Mo(C6H6)2 adsorbed at the a-SiO2 surface with an F density of 4.1 per nm², not dissociated, surface concentration 0.69E14 cm-2 by r2SCAN+rVV10 (remark: one small patch, and a learned potential made the glass; the surface is metastable, as it has a lower form) => shortest nonbonded distance from adsorbate H to surface O 2.49 Å, largest change in Mo-C bond length on adsorption -0.018 Å